Computed values

Task: estimate the WC result for tetragonal CaFeNiSi2(100) (I-4m2) (film thickness 11.6 Å).
Answer: density of states N(E) averaged over approximately EF ± 0.2 eV 0.634 states/eV per atom, spin polarization near the Fermi level -6.48 % and largest on-site spin moment 2.150 Bohr magnetons

Task: estimate the r²SCAN+SOC result for tetragonal BaCa(101) (P4/nmm) (film thickness 8.3 Å).
Answer: density of states N(E) averaged over approximately EF ± 0.2 eV 1.534 states/eV per atom